Crystal & Symmetry & System & Functional & Remark & Result \\
\hline
Pt3Bi2S2 & I213 & (111) surface & DFT-r2SCAN & - & specific surface energy 0.7 J/m2 \\
K4PbGe3 & P-43n & - & DFT-r2SCAN & - & elastic shear modulus 7 GPa; tensile modulus 18 GPa \\
Tb2Au2In & P4/mbm & - & DFT-r2SCAN & - & incompressibility 91 GPa \\
Sc3HfN4 & Pm-3m & start: PBEsol & G0W0 from PBEsol & a lower bound & hole lifetime at 2 eV (G0W0 on PBEsol) 32.9 fs; inelastic mean free path λ_h for holes at 2 eV from one-shot GW with a PBEsol starting point 15.1 nm \\
Ga3OCl5 & P-1 & - & BSE on r2SCAN & - & O K-edge XLD 5.45 Mb; BSE depth of the lowest-energy O K-edge XAS peak below the CBM 1.0 eV \\
Cr2Os7C & P-6m2 & - & DFT-r2SCAN & - & largest atom-resolved magnetic moment 1.01 μB; saturation magnetic polarisation J_s 0.00 T; magnitude of the spin polarization at the Fermi level 0.00 %; magnetic energy difference ΔE = E_other − E_FM (lowest-energy other order) -22 meV per magnetic atom \\
Hf3Ti2NbN6 & Cm & - & DFT-r2SCAN & - & total magnetic moment per atom 0.0 μB/atom \\
Ta3C & R-3c & - & DFT-r2SCAN & - & E_form -0.3 eV/atom \\
Ca2AuBi & Fm-3m & - & r2SCAN+rVV10 & - & E_form -0.9 eV/atom \\
Ca2LaN2 & P-3m1 & - & vdW-DF-cx & - & E_form -1.1 eV/atom \\
Li2TaNbO6 & R3 & - & DFT-HSE06 & - & E_form -2.7 eV/atom \\
BiSbPo & P3m1 & - & r2SCAN+rVV10 & - & V/N 35 A^3/atom \\
NaCu3TiSe4 & P-43m & temperature: 300, bands: hse06, carriers: electrons, doping: 19 & perturbation theory (r2SCAN) & - & high-frequency dielectric constant ε_∞ used in the AMSET calculation 6.3 \\
TlSr2LaHf2Zr2O12 & P1 & - & DFT-r2SCAN & - & incompressibility 167 GPa \\
LiAlP2S6 & P-31c & - & HSE06+D3 & - & E_form -0.8 eV/atom \\
PdAu3S8 & P2/m & (0 0 1) surface plane & r2SCAN+rVV10 & - & specific surface energy 0.3 J/m2 \\